Simulation summary

crystal  system  functional  remark  indium-115 quadrupolar coupling C_Q [MHz]
amorphous In-Ga-Zn-O (In:Ga:Zn = 3:1:1)  In atom (bonded to 6 O; 3.77 Å from the defect) at an O vacancy (charge 0; the missing O was bonded to 4 In; nearest metals In at 1.8 Å, In at 2.1 Å, In at 2.4 Å, In at 2.6 Å and In at 3.8 Å)  LAK on r2SCAN geometries  such values missed their lab check, which had only other elements; a learned potential made the glass; the sign means little, as η is near 1  -157